hybrid DFT (HSE06) gives Si on Hf's site next to Si on Hf's site in monoclinic HfO2 (P21/c) (net spin 1 μB at charge -1 and 0 μB at charge -2) (remark: one charge is never the lowest (negative U); the host also self-traps holes; such energies were too low in their lab check) a vertical emission energy if radiative (hole capture at charge -2) of 3.43 eV.